Simulation summary

Q: What does DFT-HSE06 give for a pair made of a tantalum dopant on a zirconium site and the oxygen vacancy in monoclinic ZrO2 in P21/c, monoclinic (charge 0, spin 1/2, on the O site with 4 Zr at a mean 2.21 Å, about C1 symmetry, nucleus: O with 1 Ta at 2.04 Å and 2 Zr at 2.07 to 2.15 Å, 2.04 Å from the atom with the most spin)?
A: The principal ¹⁷O hyperfine value (smallest in size) is 4.99 MHz, the principal ¹⁷O hyperfine value (middle in size) is 6.06 MHz, the principal ¹⁷O hyperfine value (largest in size) is -8.43 MHz and the core-polarization part of the isotropic ¹⁷O hyperfine coupling is 2.38 MHz.

Q: What does PBEsol ΔSCF on r2SCAN+rVV10 geometries give for a surface Co atom (bonded to 9 Co, and to Si of the adsorbate; level with the adsorbate-free surface's top heavy atom) beside reacted SiI4 (split into Si (on Co) and 4 × I (on Co)) on Co(0001) (clean surface) (adsorbed at a surface density of 1.19 × 10¹⁴ per cm²) (remark: its lab check passed, but had no case like this; its calibration, in a metal, may not carry over; other products may be lower; about the mean of a spin-split line)?
A: The core-level Co 2p3/2 binding energy (from the Fermi level, calibrated to one measured line) is 778.22 eV.

Q: What does DFT-HSE06 give for O on N's site in Si2N2O in Cmc21 (net spin 0 μB at charge +1 and 1 μB at charge 0) (remark: one charge is never the lowest (negative U); one vibration describes it poorly; from an extrapolated curve; such barriers missed their lab check, and real ones can be far lower)?
A: The classical capture barrier from the configuration-coordinate curves (electron capture at charge +1) is 0.35 eV, the Marcus capture barrier (electron capture at charge +1) is 0.12 eV and the Marcus capture barrier (hole capture at charge 0) is 0.18 eV.

Task: estimate the ωB97M-V/SMD//B3LYP-D4 result for aqueous Si-Br bond hydrolysis in the halogen-etched Si model cluster Si(SiH3)3-Br (4 additional explicit water molecules, pure water, associative mechanism) (remark: this method missed its lab check; no saddle was found, so a constrained structure stands in for it).
Answer: Gibbs energy of the first transition state relative to the separated reactants (Si-O forms, 25 °C) 32.3 kJ/mol

Q: What does DD-RSH-CAM give for an interstitial phosphorus atom in o-HfO2 in Pca21, orthorhombic (remark: the guest may have taken a host atom's site)?
A: The distance from the P atom to its nearest neighbour, Hf (charge -3) is 2.42 Å.

Task: estimate the transition-state theory on r2SCAN+rVV10 result for an isolated Mo adatom at the B-type step (triangular microfacet) on Os(0001) (remark: this method missed its lab check on barriers).
Answer: rate per path of descending the step by a hop (25 °C) 2.3 s⁻¹, rate per path of descending the step by a hop (100 °C) 650 s⁻¹, rate per path of descending the step by a hop (250 °C) 410000 s⁻¹ and rate per path of descending the step by a hop (400 °C) 1.4e+07 s⁻¹

Task: estimate the rev-vdW-DF2//r2SCAN+rVV10 result for InP (110) surface, bare before adsorption, with 16.3 × 10¹⁴ Br atoms/cm² adsorbed (1.47 nm² surface cell) (remark: a lower structure may exist; a rebuilt layer, which a real surface needn't reach; r2SCAN+rVV10 missed its lab check on level shifts).
Answer: shift of the vacuum level from the unmodified surface (against the potential deep in the slab) 1.36 eV

Task: estimate the r2SCAN+rVV10 result for the reaction B(C2H5)3(g) → B(C2H5)2* + C2H5* (dissociative adsorption; B(C2H5)2 goes to the N atom and C2H5 to the Al atom) at two top atoms that face each other across a trough (bare Al and bare N) on bare (10-10) face of AlN (1.23 nm² supercell).
Answer: zero-point correction to the activation barrier (from the adsorbed state) -0.04 eV, zero-point correction to the transition-state energy (relative to the separated reactants) -0.07 eV, zero-point correction to the adsorption energy before reaction -0.03 eV and zero-point correction to the reaction energy (from the separated reactants to the product) -0.05 eV